DFT results

Calculations on a Zn atom (with a share of the trapped electrons; neighbours O at 1.96, 2.00 and 2.17 Å; nearest metal Ga at 2.47 Å; 1.97 Å from the defect) at an O vacancy (charge 0; the missing O was bonded to 1 Ga and 3 Zn; nearest metals Ga at 1.4 Å, Zn at 2.0 Å, Zn at 2.4 Å, Zn at 2.5 Å and Ga at 3.4 Å) in amorphous Ga-Zn-O with Ga:Zn = 1:2 with DFT (r2SCAN) (remark: not checked against measurements; a learned potential made the glass; includes a lasting rearrangement of the glass; with the core hole its sign may differ) yield an initial-state zinc 1s core-electron binding energy minus its mean value in the film without defects of 0.42 eV and an initial-state Zn 1s core-level shift (CLS) from the same atom's binding energy in the pristine structure of 0.13 eV. With DFT (r2SCAN), we obtain for a Zn atom (bonded to 3 O and 1 H; to 4 O without the defect; 1.94 Å from the defect) at an O vacancy holding two H (charge +2; as one H on metal and a hydroxyl; the missing O was bonded to 1 In and 3 Zn; nearest metals Zn at 1.9 Å, Zn at 2.0 Å, In at 2.2 Å, Zn at 2.2 Å and Zn at 2.8 Å) in amorphous In-Zn-O with In:Zn = 1:2 (remark: not checked against measurements; a learned potential made the glass; without the cell's charged background, about 0.2 eV higher per unit of positive charge; with the core hole its sign may differ) an initial-state zinc 1s core-electron binding energy minus its mean value in the film without defects of 1.12 eV and an initial-state Zn 1s core-level shift (CLS) from the same atom's binding energy in the pristine structure of 0.88 eV. Calculations on a Zn atom (with a share of the trapped electrons; neighbours O at 1.94, 2.05 and 2.06 Å; nearest metal Zn at 2.52 Å; 2.62 Å from the defect) at interstitial H (charge -1; as a hydroxyl; nearest metals Ga at 2.2 Å, Ga at 2.5 Å, Zn at 2.6 Å, Zn at 2.6 Å and Zn at 2.9 Å) in amorphous Ga-Zn-O with Ga:Zn = 1:5 with DFT (r2SCAN) (remark: not checked against measurements; a learned potential made the glass; it may ionize in a larger cell; metals trap two of the electrons, and in HSE06 such forms are almost never as stable as charge +1; without the cell's charged background, about 0.2 eV higher per unit of positive charge; with the core hole its sign may differ) yield an initial-state zinc 1s core-electron binding energy minus its mean value in the film without defects of 0.67 eV and an initial-state Zn 1s core-level shift (CLS) from the same atom's binding energy in the pristine structure of 0.65 eV. Calculations on a Zn atom (bonded to 4 O; 3.02 Å from the defect) at interstitial H (charge +1; as a hydroxyl; nearest metals Zn at 2.4 Å, Zn at 2.5 Å, Zn at 2.5 Å, Ga at 3.0 Å and Zn at 3.0 Å) in amorphous Ga-Zn oxide (Ga:Zn = 1:1) with DFT (r2SCAN) (remark: not checked against measurements; a learned potential made the glass; without the cell's charged background, about 0.2 eV higher per unit of positive charge; with the core hole its sign may differ) yield an initial-state zinc 1s core-electron binding energy minus its mean value in the film without defects of -0.78 eV and an initial-state Zn 1s core-level shift (CLS) from the same atom's binding energy in the pristine structure of 0.02 eV. Calculations on a Zn atom (bonded to 3 O and 1 H; to 4 O without the defect; 1.67 Å from the defect) at an O vacancy holding two H (charge 0; as two H on metals; the missing O was bonded to 4 Zn; nearest metals Zn at 1.8 Å, Zn at 2.1 Å, Zn at 2.4 Å, Zn at 2.8 Å and Ga at 3.4 Å) in a-In–Ga–Zn–O with cation ratio In:Ga:Zn = 1:3:6 with DFT (r2SCAN) (remark: not checked against measurements; a learned potential made the glass; with the core hole its sign may differ) yield an initial-state zinc 1s core-electron binding energy minus its mean value in the film without defects of 0.42 eV and an initial-state Zn 1s core-level shift (CLS) from the same atom's binding energy in the pristine structure of 0.70 eV. Calculations on a Zn atom (bonded to 3 O and 2 H; to 4 O without the defect; 1.73 Å from the defect) at an O vacancy holding two H (charge 0; as two H on metals; the missing O was bonded to 2 Ga and 1 Zn; nearest metals Ga at 1.7 Å, Zn at 1.8 Å, Ga at 2.1 Å, Ga at 3.0 Å and Ga at 3.3 Å) in amorphous Ga-Zn-O with Ga:Zn = 2:1 with DFT (r2SCAN) (remark: not checked against measurements; a learned potential made the glass; with the core hole its sign may differ) yield an initial-state zinc 1s core-electron binding energy minus its mean value in the film without defects of 0.36 eV and an initial-state Zn 1s core-level shift (CLS) from the same atom's binding energy in the pristine structure of 0.43 eV. With DFT (r2SCAN), we obtain for a Zn atom (bonded to 4 O; 3.49 Å from the defect) at an O vacancy (charge +2; the missing O was bonded to 1 In and 3 Zn; nearest metals Zn at 2.2 Å, Zn at 2.2 Å, In at 2.6 Å, Zn at 2.6 Å and Zn at 3.5 Å) in amorphous In-Zn-O with In:Zn = 1:3 (remark: not checked against measurements; a learned potential made the glass; without the cell's charged background, about 0.2 eV higher per unit of positive charge; with the core hole its sign may differ) an initial-state zinc 1s core-electron binding energy minus its mean value in the film without defects of -0.07 eV and an initial-state Zn 1s core-level shift (CLS) from the same atom's binding energy in the pristine structure of 0.07 eV. Calculations on a Zn atom (bonded to 5 O; to 6 O without the defect; 2.72 Å from the defect) at an O vacancy with one H 2.6 Å away (charge -1; as H on metal; the missing O was bonded to 2 In and 2 Zn; the metals nearest to the vacant site are In at 1.6 Å, In at 1.9 Å, Zn at 2.6 Å, Zn at 2.7 Å and Zn at 2.9 Å) in a-In–Ga–Zn–O with cation ratio In:Ga:Zn = 5:1:6 with DFT (r2SCAN) (remark: not checked against measurements; a learned potential made the glass; it may ionize in a larger cell; metals trap two of the electrons, and in HSE06 such forms are almost never as stable as charge +1; without the cell's charged background, about 0.2 eV higher per unit of positive charge; with the core hole its sign may differ) yield an initial-state zinc 1s core-electron binding energy minus its mean value in the film without defects of -0.03 eV and an initial-state Zn 1s core-level shift (CLS) from the same atom's binding energy in the pristine structure of 0.21 eV. Calculations on a Zn atom (bonded to 3 O and 1 H; to 4 O without the defect; 1.78 Å from the defect) at an O vacancy holding one H (charge -1; as H on metal; the missing O was bonded to 4 Zn; nearest metals Zn at 1.9 Å, Zn at 1.9 Å, Zn at 2.0 Å, Zn at 2.5 Å and In at 3.0 Å) in amorphous In-Zn-O with In:Zn = 1:5 with DFT (r2SCAN) (remark: not checked against measurements; a learned potential made the glass; it may ionize in a larger cell; metals trap two of the electrons, and in HSE06 such forms are almost never as stable as charge +1; without the cell's charged background, about 0.2 eV higher per unit of positive charge; with the core hole its sign may differ) yield an initial-state zinc 1s core-electron binding energy minus its mean value in the film without defects of 0.45 eV and an initial-state Zn 1s core-level shift (CLS) from the same atom's binding energy in the pristine structure of 0.66 eV. With DFT (r2SCAN), we obtain for a Zn atom (bonded to 4 O; 2.90 Å from the defect) at interstitial H (charge +1; as a hydroxyl; nearest metals Zn at 2.4 Å, In at 2.7 Å, In at 2.7 Å, Zn at 2.9 Å and Zn at 3.0 Å) in a-In–Ga–Zn–O with cation ratio In:Ga:Zn = 2:1:3 (remark: not checked against measurements; a learned potential made the glass; without the cell's charged background, about 0.2 eV higher per unit of positive charge; with the core hole its sign may differ) an initial-state zinc 1s core-electron binding energy minus its mean value in the film without defects of -0.03 eV and an initial-state Zn 1s core-level shift (CLS) from the same atom's binding energy in the pristine structure of 0.12 eV. With DFT (r2SCAN), we obtain for a Zn atom (bonded to 5 O; 2.56 Å from the defect) at an O vacancy holding two H (charge +2; as one H on metal and a hydroxyl; the missing O was bonded to 3 Ga and 1 Zn; nearest metals Ga at 1.8 Å, Ga at 2.0 Å, Ga at 2.4 Å, Zn at 2.7 Å and Ga at 3.5 Å) in a-In–Ga–Zn–O with cation ratio In:Ga:Zn = 1:4:1 (remark: not checked against measurements; a learned potential made the glass; without the cell's charged background, about 0.2 eV higher per unit of positive charge; with the core hole its sign may differ) an initial-state zinc 1s core-electron binding energy minus its mean value in the film without defects of -0.09 eV and an initial-state Zn 1s core-level shift (CLS) from the same atom's binding energy in the pristine structure of 0.32 eV.